Q: What does r2SCAN give for CsTl2In3F12 (R-3m)?
A: The heat of formation is -2.67 eV atom⁻¹.

Task: estimate the r²SCAN+rVV10 result for Li2NpSbTe4 (#10).
Answer: heat of formation -0.88 eV atom⁻¹